DFT results

Ga4PAsSb2 in R3m by PBEsol => mean density of states in a window of roughly ±0.2 eV centred on E_F 0.037 states/eV per atom, G_Hill 35.97 GPa, VRH Young's modulus 90.12 GPa, stiffness matrix element C11 112.0 GPa, stiffness matrix element C12 36.97 GPa, stiffness matrix element C13 30.36 GPa
In4NAs3 in P3m1, 4.5 GPa by LDA => mean density of states in a window of roughly ±0.2 eV centred on E_F 0.101 states/eV per atom
HgMoN2 in P63mc by LDA => mean density of states in a window of roughly ±0.2 eV centred on E_F 0.213 states/eV per atom
RbTcF6 in Fm-3m, (110) in-plane biaxial strain of +1% by PBEsol (remark: doubtful: the average over energy may be far from the value at the Fermi level itself, and can even change the other way) => mean density of states in a window of roughly ±0.2 eV centred on E_F 2.071 states/eV per atom
WRu3In2 in P4/mmm by r2SCAN => mean density of states in a window of roughly ±0.2 eV centred on E_F 0.585 states/eV per atom
LiBa2NTe in P4/mmm by optB86b-vdW => mean density of states in a window of roughly ±0.2 eV centred on E_F 0.219 states/eV per atom
C11b Cr2Al in I4/mmm, +1.6% biaxial strain in the (110) plane, other dimensions held by HISS => mean density of states in a window of roughly ±0.2 eV centred on E_F 0.384 states/eV per atom, average electron speed at the Fermi level 5.511 10⁵ m/s, total energy per atom referenced to zero strain 9.386 meV atom⁻¹, average in-plane stress (σ_xx + σ_yy)/2 (tensile > 0) 7.412 GPa
LaNiCuSi in P63mc by HSE06 => mean density of states in a window of roughly ±0.2 eV centred on E_F 0.501 states/eV per atom
Ti2WAl5 in Pmmm by MS-PBEl => mean density of states in a window of roughly ±0.2 eV centred on E_F 0.553 states/eV per atom
TiVAlN in P-6m2, keeping the TiTaAlN lattice by MS-B86bl => mean density of states in a window of roughly ±0.2 eV centred on E_F 0.705 states/eV per atom
TaNbSi2As2 in P4mm by PBEsol => mean density of states in a window of roughly ±0.2 eV centred on E_F 0.219 states/eV per atom, G_Hill 104.3 GPa, VRH Young's modulus 259.8 GPa, stiffness matrix element C11 299.3 GPa, stiffness matrix element C12 112.6 GPa, stiffness matrix element C13 90.49 GPa
MgLaPd2Ge in I-4m2 by TM => mean density of states in a window of roughly ±0.2 eV centred on E_F 0.648 states/eV per atom
Hg2Sn2As3Sb in C2 by LDA => mean density of states in a window of roughly ±0.2 eV centred on E_F 0.062 states/eV per atom
EuCu2Sn2 in C2/m by HSE06 => mean density of states in a window of roughly ±0.2 eV centred on E_F 0.323 states/eV per atom, spin polarization P close to the Fermi level -3.21 %, highest spin magnetic moment among all atomic sites 6.969 μB
Co3PtN in Pm-3m, (001) in-plane biaxial strain of +2% by LDA => mean density of states in a window of roughly ±0.2 eV centred on E_F 1.089 states/eV per atom, spin polarization P close to the Fermi level -71.59 %, highest spin magnetic moment among all atomic sites 1.512 μB
V8Au in I4/mmm, (001) in-plane biaxial strain of -1% by r2SCAN => mean density of states in a window of roughly ±0.2 eV centred on E_F 0.947 states/eV per atom, total energy per atom referenced to zero strain 2.392 meV atom⁻¹, average in-plane stress (σ_xx + σ_yy)/2 (tensile > 0) -2.904 GPa
α-FeSi2, uniaxial strain ∥ [001]: +1% by PBEsol => mean density of states in a window of roughly ±0.2 eV centred on E_F 0.405 states/eV per atom, average electron speed at the Fermi level 2.542 10⁵ m/s, total energy per atom referenced to zero strain 1.560 meV atom⁻¹, uniaxial stress (+ tensile, − compressive) 4.155 GPa
Ti2Ag in I4/mmm by PBEsol => mean density of states in a window of roughly ±0.2 eV centred on E_F 0.720 states/eV per atom, average electron speed at the Fermi level 3.319 10⁵ m/s
Ti3RuCN3 in R3m by HSE06 => mean density of states in a window of roughly ±0.2 eV centred on E_F 0.370 states/eV per atom
RuGe2 in Pnnm, on the lattice of PtGe2 by WC => mean density of states in a window of roughly ±0.2 eV centred on E_F 0.159 states/eV per atom
Fe2CrCSn in P4/mmm, uniaxial strain ∥ [001]: +1.5% by r2SCAN+rVV10 => mean density of states in a window of roughly ±0.2 eV centred on E_F 0.677 states/eV per atom, spin polarization P close to the Fermi level -15.69 %, highest spin magnetic moment among all atomic sites 2.660 μB
Ta6BSi2 in P-62m by HSE06 => mean density of states in a window of roughly ±0.2 eV centred on E_F 0.799 states/eV per atom
Ga2NP in R3m, uniaxial strain ∥ [1-100]: +1% by r2SCAN => mean density of states in a window of roughly ±0.2 eV centred on E_F 0.059 states/eV per atom, total energy per atom referenced to zero strain 0.709 meV atom⁻¹, uniaxial stress (+ tensile, − compressive) 1.496 GPa
Sn2S3 in C2/m by BEEF-vdW => mean density of states in a window of roughly ±0.2 eV centred on E_F 0.299 states/eV per atom